Computed values

r²SCAN+D3(BJ) gives C1 Cl2 Lu1 Sc1 [P2/m] a reciprocal of the direction-averaged inverse hole effective mass of 0.885 m_0, a largest normal-mode wavenumber at the simulation cell's Brillouin-zone center of 598.4 cm⁻¹ and a Lu₂CCl₂–Sc₂CCl₂ mixing energy (R3̄m endmembers as reference) of 8.798 meV atom⁻¹.
DFT (r2SCAN) predicts that Be1 Ca1 H1 Sb1 [P3m1] has a reciprocal of the direction-averaged inverse hole effective mass of 0.321 m_0.
r²SCAN+D3(BJ) gives Cd1 Li1 Na1 S2 Se2 Si1 [P1] (remark: doubtful) a reciprocal of the direction-averaged inverse hole effective mass of 1.224 m_0.
DFT (r2SCAN) predicts that magnesium selenate (MgSeO₄) [Pmn2₁] has a reciprocal of the direction-averaged inverse hole effective mass of 2.450 m_0.
DFT (LDA) predicts that Ag2 F1 H2 Rb1 [I4/mmm] has a reciprocal of the direction-averaged inverse hole effective mass of 0.170 m_0.
DFT (r2SCAN) gives Al1 Cu3 Ga2 S6 [C2/m] (remark: doubtful) a reciprocal of the direction-averaged inverse hole effective mass of 0.670 m_0.
TASK predicts that ordered In₀.₅Ga₀.₂₅Al₀.₂₅Sb [Pmm2] has a reciprocal of the direction-averaged inverse hole effective mass of 0.117 m_0.
DFT-PBEsol gives ordered RbGaBr₂.₅Cl₀.₅ [P1] (remark: doubtful) a reciprocal of the direction-averaged inverse hole effective mass of 1.889 m_0.
SOGGA11 gives ordered Mg₀.₂₅Cd₀.₂₅Hg₀.₅S [I4̄2m] a reciprocal of the direction-averaged inverse hole effective mass of 0.474 m_0.
DFT (LDA) predicts that Mo4Se5STe2 [P1] has a reciprocal of the direction-averaged inverse hole effective mass of 1.066 m_0.
DFT (r2SCAN) gives ordered In₀.₂₅Ga₀.₅Al₀.₂₅Sb₀.₇₅As₀.₂₅ [P1] a reciprocal of the direction-averaged inverse hole effective mass of 0.105 m_0, a largest normal-mode wavenumber at the simulation cell's Brillouin-zone center of 321.1 cm⁻¹ and an In₃AlSb₃As–Ga₃AlSb₃As mixing energy (Cm endmembers as reference) of 6.371 meV atom⁻¹.
WC gives Cl1 Na1 Se1 Sr1 [R3m] (remark: doubtful) a reciprocal of the direction-averaged inverse hole effective mass of 1.013 m_0.
DFT (r2SCAN) gives Y2Ga2Al3As7 [R3m] a reciprocal of the direction-averaged inverse hole effective mass of 0.290 m_0.
PBEsol+D3(BJ) predicts that As3 Cs1 Mg4 [P4/mmm] has a reciprocal of the direction-averaged inverse hole effective mass of 0.405 m_0, a Voigt–Reuss–Hill shear modulus of 24.48 GPa, a VRH Young's modulus of 58.99 GPa, an elastic stiffness constant C11 of 86.48 GPa and an elastic stiffness constant C12 of 17.55 GPa.
DFT (r2SCAN) gives magnesium metasilicate (MgSiO₃) [C2/m] a reciprocal of the direction-averaged inverse hole effective mass of 2.599 m_0.
DFT-PBEsol gives Bi2 F8 Zn1 [C2/m] a reciprocal of the direction-averaged inverse hole effective mass of 1.525 m_0, a Voigt–Reuss–Hill shear modulus of 25.68 GPa, a VRH Young's modulus of 68.47 GPa, a Hill-averaged Poisson ratio of 0.333 and a vL (polycrystal) of 3.924 km s⁻¹.
r²SCAN+rVV10 gives Cl1 I5 Ir3 P3 [P31m] (remark: doubtful: the gap is so narrow that the bands may be inverted) a reciprocal of the direction-averaged inverse hole effective mass of 0.484 m_0.
r²SCAN-L gives KTiO3 [C2/m] (remark: doubtful) a reciprocal of the direction-averaged inverse hole effective mass of 3.806 m_0.
HSEsol gives Al2NP [P3m1] (remark: doubtful: the gap is so narrow that the bands may be inverted) a reciprocal of the direction-averaged inverse hole effective mass of 0.394 m_0.
DFT (r2SCAN) gives Cd5PbSe4Te2 [P3m1] a reciprocal of the direction-averaged inverse hole effective mass of 0.375 m_0.
optPBE-vdW gives Ba2 Ge1 I6 [R3̄m] a reciprocal of the direction-averaged inverse hole effective mass of 1.491 m_0.
DFT (r2SCAN) gives BeZn3SeTe3 [Amm2] a reciprocal of the direction-averaged inverse hole effective mass of 0.271 m_0.
DFT-PBEsol gives KIrSe2 [P-3m1] a reciprocal of the direction-averaged inverse hole effective mass of 0.896 m_0, a Voigt–Reuss–Hill shear modulus of 34.37 GPa, a VRH Young's modulus of 87.23 GPa, an elastic stiffness constant C11 of 134.8 GPa and an elastic stiffness constant C12 of 47.22 GPa.
DFT (r2SCAN) predicts that Al1 In1 Se3 [Cc] (remark: doubtful) has a reciprocal of the direction-averaged inverse hole effective mass of 0.514 m_0.
PBEsol+D3(BJ) gives ordered SbSeBr₀.₅Cl₀.₅ [Cm] a reciprocal of the direction-averaged inverse hole effective mass of 0.718 m_0.
DFT (LDA) gives MgSnN2 [I-42d] a reciprocal of the direction-averaged inverse hole effective mass of 0.382 m_0.
DFT (r2SCAN) predicts that Cd1 Cs1 K1 O2 [C2/m] has a reciprocal of the direction-averaged inverse hole effective mass of 2.567 m_0.
LAK predicts that Al1 O2 S1 Y1 [P4mm] (remark: doubtful) has a reciprocal of the direction-averaged inverse hole effective mass of 0.861 m_0.
DFT (r2SCAN) gives Cl5 Fr2 K3 [C2/m] (remark: doubtful) a reciprocal of the direction-averaged inverse hole effective mass of 2.104 m_0.
LDA (VWN) predicts that Cl4 K2 S1 [I4/mmm] (remark: doubtful) has a reciprocal of the direction-averaged inverse hole effective mass of 6.421 m_0.
GFN1-xTB (tight binding) predicts that W2Mo2S7Se [P3m1] (remark: doubtful: it relaxed to a cell whose proportions differ from the given one's by over 8%) has a reciprocal of the direction-averaged inverse hole effective mass of 0.789 m_0, a Voigt–Reuss–Hill shear modulus of 30.71 GPa, a VRH Young's modulus of 78.28 GPa, an elastic stiffness constant C11 of 175.1 GPa and an elastic stiffness constant C12 of 38.35 GPa.
DFT (r2SCAN) gives Al6 As5 Sb1 [Pmm2] a reciprocal of the direction-averaged inverse hole effective mass of 0.340 m_0.